Calculated properties

We ran r2SCAN+rVV10 on Y6Bi3As2Te (C2/m) and found that its shortest Y–As distance is 2.91 Å, its shortest Y–Bi distance is 3.03 Å and its shortest Y–Te distance is 3.08 Å.